Simulation summary

crystal; symmetry; theory; result
C₁₆H₁₁Cl₄CsO₆; P-1; r2SCAN+rVV10; "44 component of the elastic stiffness tensor in Voigt notation 4.9 GPa; 55 component of the elastic stiffness tensor in Voigt notation 7.1 GPa; 66 component of the elastic stiffness tensor in Voigt notation 7.2 GPa; 14 component of the elastic stiffness tensor in Voigt notation -0.4 GPa; 15 component of the elastic stiffness tensor in Voigt notation 3.6 GPa; 16 component of the elastic stiffness tensor in Voigt notation 1.6 GPa"
GeTeSe; Immm; r2SCAN+rVV10; "11 component of the elastic stiffness tensor in Voigt notation 89.9 GPa; 12 component of the elastic stiffness tensor in Voigt notation 5.5 GPa; 13 component of the elastic stiffness tensor in Voigt notation 18.7 GPa; 22 component of the elastic stiffness tensor in Voigt notation 39.7 GPa; 23 component of the elastic stiffness tensor in Voigt notation 15.6 GPa; 33 component of the elastic stiffness tensor in Voigt notation 50.3 GPa"
UO2(C2O4)·3H2O; P21/c; r2SCAN+rVV10; "11 component of the elastic stiffness tensor in Voigt notation 22.9 GPa; 12 component of the elastic stiffness tensor in Voigt notation 10.6 GPa; 13 component of the elastic stiffness tensor in Voigt notation 15.0 GPa; 22 component of the elastic stiffness tensor in Voigt notation 33.6 GPa; 23 component of the elastic stiffness tensor in Voigt notation 15.6 GPa; 33 component of the elastic stiffness tensor in Voigt notation 22.3 GPa"
Ba₂MgPt₂; Immm; r2SCAN; "44 component of the elastic stiffness tensor in Voigt notation 16.0 GPa; 55 component of the elastic stiffness tensor in Voigt notation 16.2 GPa; 66 component of the elastic stiffness tensor in Voigt notation 23.5 GPa"
Ti₄TaMn; C2/m; r2SCAN; "11 component of the elastic stiffness tensor in Voigt notation 257 GPa; 12 component of the elastic stiffness tensor in Voigt notation 117 GPa; 13 component of the elastic stiffness tensor in Voigt notation 95.4 GPa; 22 component of the elastic stiffness tensor in Voigt notation 238 GPa; 23 component of the elastic stiffness tensor in Voigt notation 97.5 GPa; 33 component of the elastic stiffness tensor in Voigt notation 247 GPa"
Co3Ir; Cmmm; r2SCAN; "11 component of the elastic stiffness tensor in Voigt notation 396 GPa; 12 component of the elastic stiffness tensor in Voigt notation 186 GPa; 13 component of the elastic stiffness tensor in Voigt notation 81.3 GPa; 22 component of the elastic stiffness tensor in Voigt notation 287 GPa; 23 component of the elastic stiffness tensor in Voigt notation 172 GPa; 33 component of the elastic stiffness tensor in Voigt notation 364 GPa"
SrLa₃MgAlO₈; Amm2; r2SCAN; "11 component of the elastic stiffness tensor in Voigt notation 274 GPa; 12 component of the elastic stiffness tensor in Voigt notation 79.5 GPa; 13 component of the elastic stiffness tensor in Voigt notation 110 GPa; 22 component of the elastic stiffness tensor in Voigt notation 265 GPa; 23 component of the elastic stiffness tensor in Voigt notation 101 GPa; 33 component of the elastic stiffness tensor in Voigt notation 262 GPa"
LiMgAl₃H₁₂; P2₁/c; r2SCAN; "44 component of the elastic stiffness tensor in Voigt notation 9.6 GPa; 55 component of the elastic stiffness tensor in Voigt notation 11.0 GPa; 66 component of the elastic stiffness tensor in Voigt notation 12.5 GPa; 15 component of the elastic stiffness tensor in Voigt notation 1.4 GPa; 25 component of the elastic stiffness tensor in Voigt notation 0.6 GPa; 35 component of the elastic stiffness tensor in Voigt notation 2.2 GPa"
La₂As₄O₉; P-1; r2SCAN; "44 component of the elastic stiffness tensor in Voigt notation 21.0 GPa; 55 component of the elastic stiffness tensor in Voigt notation 11.6 GPa; 66 component of the elastic stiffness tensor in Voigt notation 28.8 GPa; 14 component of the elastic stiffness tensor in Voigt notation -2.8 GPa; 15 component of the elastic stiffness tensor in Voigt notation 1.5 GPa; 16 component of the elastic stiffness tensor in Voigt notation -2.5 GPa"
(H₃O)NO₃; Pna2₁; r2SCAN+rVV10; "11 component of the elastic stiffness tensor in Voigt notation 27.9 GPa; 12 component of the elastic stiffness tensor in Voigt notation 10.2 GPa; 13 component of the elastic stiffness tensor in Voigt notation 3.0 GPa; 22 component of the elastic stiffness tensor in Voigt notation 31.5 GPa; 23 component of the elastic stiffness tensor in Voigt notation 10.2 GPa; 33 component of the elastic stiffness tensor in Voigt notation 56.6 GPa"
Cu₄ZnIn; F-43m; r2SCAN; "11 component of the elastic stiffness tensor in Voigt notation 159 GPa; 12 component of the elastic stiffness tensor in Voigt notation 109 GPa; 44 component of the elastic stiffness tensor in Voigt notation 37.1 GPa"
NiAl₂O₄; Cm; r2SCAN+U; "11 component of the elastic stiffness tensor in Voigt notation 384 GPa; 12 component of the elastic stiffness tensor in Voigt notation 138 GPa; 13 component of the elastic stiffness tensor in Voigt notation 144 GPa; 22 component of the elastic stiffness tensor in Voigt notation 402 GPa; 23 component of the elastic stiffness tensor in Voigt notation 121 GPa; 33 component of the elastic stiffness tensor in Voigt notation 399 GPa"